First-principles data

Task: estimate the PET-MAD-S 1.6 (machine-learned potential) result for zinc-blende copper(I) iodide ((111)-plane biaxial strain: -1%).
Answer: energy relative to the unstrained cell 1.485 meV/atom and mean in-plane stress, positive in tension -0.873 GPa